DFT results

Task: estimate the DD-PBE0 on HSE06 geometries result for a substitutional La impurity at the Zr site neighboring a substitutional Ga impurity at the Zr site (LaZr–GaZr) in monoclinic ZrO2 (charge -1, spin 1/2, about C1 symmetry, nucleus: Zr with 7 O at 2.02 to 2.34 Å, 2.14 Å from the atom with the most spin) (remark: this charge is never the stable one).
Answer: quadrupole coupling eQVzz/h of ⁹¹Zr -28.2 MHz and net spin on the atom (in its Voronoi cell) -0.001 electrons

Q: What does PBEsol on HSE06 geometries give for a substitutional Y impurity at the Hf site neighboring a substitutional Ta impurity at the Hf site (YHf–TaHf) in ZrHfO4 in Pc, no. 7 (polar orthorhombic phase, Hf and Zr in alternate (001) planes, charge +1, spin 1/2, about C1 symmetry, nucleus: Zr with 7 O at 2.04 to 2.26 Å, 3.13 Å from the atom with the most spin) (remark: a lower, rearranged state exists)?
A: The quadrupole coupling eQVzz/h of ⁹¹Zr is 21.2 MHz and the net spin on the atom (in its Voronoi cell) is -0.006 electrons.